{"formula": "Au2SnSb", "sg": "P4/mmm", "xc": "LDA", "remark": "doubtful: the k-mesh, or the interpolation on it, may be too coarse", "density of electronic states g(E) within roughly 0.4 eV on either side of the Fermi level [states/eV per atom]": 0.443}
{"formula": "MnNi2PtW2", "sg": "P4mm", "case": "+0.8% biaxial strain in the (100) plane", "xc": "HSE06", "density of electronic states g(E) within roughly 0.4 eV on either side of the Fermi level [states/eV per atom]": 0.525, "maximum atom-resolved spin moment [μ_B]": 3.985}
{"formula": "C2NSi3W6", "sg": "P2", "case": "+0.5% biaxial strain in the (001) plane", "xc": "HSE06", "density of electronic states g(E) within roughly 0.4 eV on either side of the Fermi level [states/eV per atom]": 0.335, "strain-induced change in total energy [meV/atom]": 0.904, "mean in-plane stress σ∥ (positive = tensile) [GPa]": 2.304}
{"formula": "Ta2TiNb12", "sg": "I4/m", "case": "-0.75% uniaxial strain along [001]", "xc": "HSE06", "density of electronic states g(E) within roughly 0.4 eV on either side of the Fermi level [states/eV per atom]": 1.160, "strain-induced change in total energy [meV/atom]": 0.451, "uniaxial stress (+ tensile, − compressive) [GPa]": -1.017}
{"formula": "Rh6Zr7", "sg": "R-3m", "xc": "PBEsol", "density of electronic states g(E) within roughly 0.4 eV on either side of the Fermi level [states/eV per atom]": 0.827}
{"formula": "ordered Hf0.5Ti0.5Pd2", "sg": "Cmmm", "xc": "OFR2", "density of electronic states g(E) within roughly 0.4 eV on either side of the Fermi level [states/eV per atom]": 0.591}
{"formula": "AlIr6Li5", "sg": "Immm", "xc": "vdW-DF-cx", "density of electronic states g(E) within roughly 0.4 eV on either side of the Fermi level [states/eV per atom]": 0.862}
{"formula": "Re2S5Te3W2", "sg": "P3m1", "xc": "WC", "density of electronic states g(E) within roughly 0.4 eV on either side of the Fermi level [states/eV per atom]": 0.355}
{"formula": "CGe3Sn8", "sg": "P3m1", "case": "+3% biaxial strain in the (0001) plane", "xc": "r2SCAN", "density of electronic states g(E) within roughly 0.4 eV on either side of the Fermi level [states/eV per atom]": 0.153, "strain-induced change in total energy [meV/atom]": 15.61, "mean in-plane stress σ∥ (positive = tensile) [GPa]": 2.854}
{"formula": "Cd7Se6Te", "sg": "C2/m", "xc": "r2SCAN", "density of electronic states g(E) within roughly 0.4 eV on either side of the Fermi level [states/eV per atom]": 0.161}
{"formula": "Ag12Bi3Sn", "sg": "P4/mmm", "xc": "TM", "density of electronic states g(E) within roughly 0.4 eV on either side of the Fermi level [states/eV per atom]": 0.309}
{"formula": "C12H12Br4CuN2", "sg": "P-1", "case": "at 2 GPa", "xc": "r²SCAN+D3(BJ)", "density of electronic states g(E) within roughly 0.4 eV on either side of the Fermi level [states/eV per atom]": 0.082}